cubic Na3Sb (Fm-3m), electrons
functional: r2SCAN + SOC
remark: The undoped crystal's own electrons and holes change the coefficient by 10 μV/K or more up to 10¹⁸ per cm³ at 900 K, and the second set's often at heavier doping and lower temperature too. Those values hang on the gap, and on giving electrons and holes the same relaxation time. r2SCAN usually makes a gap too narrow. HSE06 gives these bands a gap of 0.96 eV
Seebeck coefficient at 600 K (doping 1e+18 per cm³): -526 μV/K
Seebeck coefficient at 600 K (doping 1e+19 per cm³): -330 μV/K
Seebeck coefficient at 600 K (doping 1e+20 per cm³): -152 μV/K
Seebeck coefficient at 600 K (doping 1e+21 per cm³): -48 μV/K

ScRu6P4 (P-6m2)
functional: r2SCAN meta-GGA
highest mode slope: 3.1 cm-1/GPa
highest mode Gruneisen parameter: 1.73
least Gruneisen parameter of modes from 50 cm-1: 1.22
bulk modulus: 254 GPa

Ruddlesden-Popper SnSr2O4 (#139), negative charge carriers (e⁻)
functional: HSE06 + SOC
highest power factor over relaxation time (300 K): 2.5 ×10¹⁰ W/(m K² s)
highest power factor over relaxation time (600 K): 6.9 ×10¹⁰ W/(m K² s)
highest power factor over relaxation time (900 K): 12 ×10¹⁰ W/(m K² s)

ZrCaO3 (#148)
functional: r2SCAN meta-GGA
remark: without LO-TO splitting
highest zone-center phonon frequency: 654 cm-1